Simulation summary

compound; case; functional; remark; thermochemical reaction threshold ΔE(0 K) [eV]
the gas-phase dissociative electron attachment e⁻ + nacnac → CH3NC(CH3)CHC(CH3)N⁻ + CH3; parent molecule: the neutral radical of the N,N'-dimethyl-2,4-pentanediiminato ligand; PBE0-D3(BJ)//ωB97X-D3(BJ); not checked against measurements; 1.19
dissociative electron ionisation of an isolated RhH(CO)2 molecule giving neutral Rh(CO)2, H⁺ and 2 outgoing electrons; -; ωB97M-V//ωB97X-D3(BJ); not checked against measurements; 16.38
dissociative ionization of gas-phase ZrOBr by electron impact to give ZrBr⁺ + O + 2e⁻; -; B2GP-PLYP-D3(BJ)//ωB97X-D3(BJ); not checked against measurements; 14.47
gas-phase dissociative ionization e⁻ + SbMe2 → SbMe⁺ + CH3 + 2 e⁻; -; ωB97M-V//ωB97X-D3(BJ); not checked against measurements; 10.17
the gas-phase ion-pair formation e⁻ + Fe(CO)3(CNMe) → Fe(CO)2(CNMe)⁻ + CO⁺ + e⁻; CNMe: methyl isocyanide; r2SCAN-D4//ωB97X-D3(BJ); "not checked against measurements; the double hybrid and the other functionals disagree; a ground state's spin is unsure"; 13.97
the gas-phase dissociative electron attachment e⁻ + Cd(OH)2 → Cd(OH)⁻ + OH; -; PBE0-D3(BJ)//ωB97X-D3(BJ); not checked against measurements; 1.69
the gas-phase ion-pair formation e⁻ + PtOCl2 → PtCl2⁺ + O⁻ + e⁻; -; CCSD(T)//ωB97X-D3(BJ); "not checked against measurements; a ground state's spin is unsure"; 11.72
the gas-phase dissociative ionization e⁻ + Htriaz → CH3CHNNNHCH(CH3)2 + CH3⁺ + 2 e⁻; parent molecule: 1,3-diisopropyltriazene; r2SCAN-D4//ωB97X-D3(BJ); -; 12.74
the gas-phase dissociative ionization e⁻ + SiMe(NCO) → SiMe + NCO⁺ + 2 e⁻; -; CCSD(T)//ωB97X-D3(BJ); not checked against measurements; 16.49
dissociative electron ionisation of isolated Hf(SiH3)Cl3 (products: HfCl3, SiH3⁺, 2 e⁻); -; ωB97M-V//ωB97X-D3(BJ); not checked against measurements; 10.65
gas-phase dissociative electron attachment e⁻ + VO(OiPr)2 → VO(OiPr) + OiPr⁻; -; PBE0-D3(BJ)//ωB97X-D3(BJ); not checked against measurements; 2.61
dissociative electron ionisation of an isolated WF2(NH2) molecule giving neutral WF(NH2), F⁺ and 2 outgoing electrons; -; r2SCAN-D4//ωB97X-D3(BJ); "not checked against measurements; a ground state's spin is unsure"; 23.68
gas-phase ion-pair formation e⁻ + SbMe2(NHMe) → SbMe(NHMe)⁺ + CH3⁻ + e⁻; -; r2SCAN-D4//ωB97X-D3(BJ); not checked against measurements; 8.90
gas-phase ion-pair formation e⁻ + TaCl4(OPh) → TaCl4⁺ + OPh⁻ + e⁻; -; ωB97M-V//ωB97X-D3(BJ); not checked against measurements; 8.22
gas-phase dissociative electron attachment e⁻ + Te(OH)(OEt) → Te(OEt) + OH⁻; -; B2GP-PLYP-D3(BJ)//ωB97X-D3(BJ); not checked against measurements; 1.08
process e⁻ + NiPr2 → CH3CHNCH(CH3)2 + CH3⁻ (dissociative attachment, gas phase); parent molecule: diisopropylaminyl radical; B2GP-PLYP-D3(BJ)//ωB97X-D3(BJ); not checked against measurements; 0.73
gas-phase ion-pair formation e⁻ + SiH3(hfac) → SiH3⁺ + hfac⁻ + e⁻; hfac: hexafluoroacetylacetonato; PBE0-D3(BJ)//ωB97X-D3(BJ); not checked against measurements; 8.18
dissociative attachment process e + MnI3 → I + MnI2⁻ in the gas phase; -; CCSD(T)//ωB97X-D3(BJ); not checked against measurements; -0.85
reaction TiBr4(g) + e⁻ → TiBr3⁺(g) + Br⁻(g) + e⁻; -; r2SCAN-D4//ωB97X-D3(BJ); not checked against measurements; 8.57
gas-phase ion-pair formation e⁻ + AlMe(SMe) → AlMe⁺ + SMe⁻ + e⁻; -; r2SCAN-D4//ωB97X-D3(BJ); not checked against measurements; 8.43
the gas-phase dissociative electron attachment e⁻ + SiCl3(SH) → SiCl2(SH) + Cl⁻; -; B2GP-PLYP-D3(BJ)//ωB97X-D3(BJ); not checked against measurements; 1.04
the gas-phase dissociative electron attachment e⁻ + TiF4(NCMe) → TiF3(NCMe)⁻ + F; NCMe: acetonitrile; r2SCAN-D4//ωB97X-D3(BJ); "not checked against measurements; a ground state's spin is unsure"; 4.54
dissociative ionization of gas-phase TaF4(OH) by electron impact to give TaF3(OH)⁺ + F + 2e⁻; -; r2SCAN-D4//ωB97X-D3(BJ); not checked against measurements; 13.04
the gas-phase dissociative electron attachment e⁻ + CHF3 → CHF2⁻ + F; -; B2GP-PLYP-D3(BJ)//ωB97X-D3(BJ); not checked against measurements; 4.72